Simulation summary

WPt2 (Immm) (-1.5% uniaxial strain along [100]) was studied in HSE06, where its V/N equals 14.9 Å^3/atom.

Hf₃NbPd₂ (P4mm) was studied in r²SCAN, where its V/N equals 18.9 Å^3/atom.